DFT results

| Formula | Space group | Case | Method | Remark | Isotropic ⁸⁷Sr hyperfine coupling constant [MHz] | ⁸⁷Sr anisotropic hyperfine coupling b (A∥ = a + 2b) [MHz] |
|---|---|---|---|---|---|---|
| HfZrO4 | Pc | N on O's site next to Sr on Hf's site, polar orthorhombic phase, Hf and Zr in alternate (001) planes, charge +2, spin 1/2, on the O site with 2 Hf and 1 Zr at a mean 2.11 Å, about C1 symmetry, nucleus: Sr with 7 O at 2.26 to 2.79 Å and 1 N at 2.53 Å, part of the defect, 2.53 Å from the atom with the most spin | PBEsol on HSE06 geometries | the isotropic part lacks core polarization | 1.25 | -0.58 |